{"formula": "O diffusion along the Σ5 (210)[001] symmetric tilt grain boundary in bcc Mo", "xc": "DFT-r2SCAN", "remark": "this method missed its lab check; the saddle lies below the minimum in this method, so it's no true barrier", "change in diffusion activation energy from bulk to boundary (direction of lowest activation energy) [eV]": 0.85, "lowest grain-boundary diffusion activation energy relative to bulk, including the segregation energy [eV]": -1.82}
{"formula": "S diffusion along the Σ9 (221)[1-10] symmetric tilt grain boundary in fcc Ag", "xc": "DFT-PBEsol", "remark": "the same calculation in r2SCAN missed its lab check; may depend on the cell's width", "change in diffusion activation energy from bulk to boundary (direction of lowest activation energy) [eV]": -0.79, "lowest grain-boundary diffusion activation energy relative to bulk, including the segregation energy [eV]": -1.23}
{"formula": "Cu self-diffusion along the Σ27 (115)[1-10] symmetric tilt grain boundary in fcc Cu", "xc": "DFT-PBEsol", "remark": "the same calculation in r2SCAN missed its lab check; may depend on the cell's width", "change in diffusion activation energy from bulk to boundary (direction of lowest activation energy) [eV]": -0.75}
{"formula": "Ru self-diffusion along the (10-11)[1-210] symmetric tilt grain boundary in hcp Ru", "xc": "RPBE", "remark": "the same calculation in r2SCAN missed its lab check; may depend on the cell's width", "change in diffusion activation energy from bulk to boundary (direction of lowest activation energy) [eV]": -1.66}